Computed values

intermetallic HfHg6 (No. 123)
functional: r2SCAN, with independent particles
imaginary refractive index k of the film at 193 nm: 1.57
real part of the film's complex refractive index at 193 nm: 0.63

yttrium gold sulfide YAuS2 (No. 194)
functional: HSE06
calculated band gap Eg: 2.7 eV

BaCaTi2O6 (Pmm2)
functional: HSE06 with spin-orbit coupling where it matters, averaged at 300 K, over all directions
avg. mh* at the HSE06 level: 1.45 mₑ

Sr2CoTeO6 (R-3)
functional: r2SCAN+U
formation energy per atom: -2.2 eV atom⁻¹

BaSrLuBiO6 (No. 7), (0 1 0)-oriented surface
functional: r2SCAN
surface formation energy: 1.2 J m⁻²

Bi2FeGaO6 (R3), temperature: 300
functional: Boltzmann equation in r2SCAN+U
mean phonon Γ/ω (r2SCAN+U, 300 K): 4.8 %
coherence fraction κC/κL at 300 K (r2SCAN+U, BTE): 15.99 %

InTa2Se4 (Imm2)
functional: r2SCAN+rVV10
ρ_calc: 7.72 g cm⁻³
energy of cohesion: 5.13 eV atom⁻¹
electronic density of states at the Fermi level N(EF): 0.37 per eV per atom

intermetallic KSn (No. 142)
functional: AMSET without the carriers' screening of phonons (r2SCAN's bands fitted to HSE06's, with spin-orbit coupling)
AMSET-calculated hole mobility μh at 600 K: 7 cm2/V·s
(S²σ)_max for hole doping (AMSET, T = 600 K): 2.7 μW/(cm K²)
AMSET thermopower at 600 K for 10¹⁹ cm⁻³ hole doping: 356 uV/K
dimensionless figure of merit at 600 K, optimized over hole concentration, for an assumed phonon thermal conductivity: 0.14
second-best-axis μp at 600 K computed with AMSET: 7 cm2/V·s
hole POP scattering rate at 600 K (undoped crystal): 212.4 per ps

Sb3TeSe3 (No. 217), (1 1 0)-oriented surface
functional: r2SCAN+rVV10
E_vac − EF: 4.1 eV

In8Sn (I4/mmm), (110) surface
functional: r2SCAN
surface formation energy: 0.4 J m⁻²

intermetallic Hf2Mn3Ni (No. 166)
functional: r2SCAN
formation energy per atom: -0.3 eV atom⁻¹

zirconium orthogermanate (ZrGeO4) (No. 88)
functional: r2SCAN, of the electrons alone, at long wavelengths
birefringence magnitude: 0.059
real part of the refractive index: 2.131